LuH2S2Cl [P21/m]; r2SCAN; atomic volume 18.1 Å^3/atom
SnSi2Ge2 [Cm], at 1.5 GPa; r2SCAN (remark: without LO-TO splitting); ω_max(Γ) 411 1/cm
F6NaOs [R-3, no. 148]; r2SCANh; calculated bandgap energy 3.16 eV
copper gallium diselenide [P3m1, no. 156], constrained to the CuInSe2 lattice; PBEsol; calculated bandgap energy 0.00 eV [experiment: unstrained CuGaSe2 (I-42d): band gap = 1.63 eV]